Calculated properties

ZrZn₂Ga (No. 225) / DFT (PBEsol) / E_form -0.06 eV atom⁻¹
ordered Mg₀.₅Cd₀.₂₅Zn₀.₂₅Te (No. 115) / DFT (PBEsol) / electron band mass 0.12 mₑ
K₄GaBr₅ (No. 79), +3% biaxial strain in (001), no Poisson relaxation / r2SCAN meta-GGA / average nearest-neighbor distance 3.177 Å / minimum first-shell coordination distance d_min of Ga 2.746 Å / maximum first-shell bond length around gallium 3.337 Å
MgO (No. 156), +3.6% shear, axes [11̄00] and [112̄0] / rigid-ion Morse (force field) / strain energy 1.306 meV per atom / shear stress 0.958 GPa